DFT results

Task: estimate the VASP (PBE, initial state) result for the HO–Si(NH)–O–Si–OCH₃ dimer on a surface strained by +1.5%.
Answer: nitrogen 1s binding-energy shift ΔE_B -0.51 eV and Si 2p CLS (right atom) 0.88 eV